{"formula": "Y2HgZrO6", "sg": "No. 14", "xc": "GGA-PBE", "mean distance from the Hg site to its 4 nearest neighbours [Å]": 2.389}
{"formula": "MgHgO2", "sg": "No. 8", "xc": "GGA-PBE", "mean distance from the Hg site to its 4 nearest neighbours [Å]": 2.279}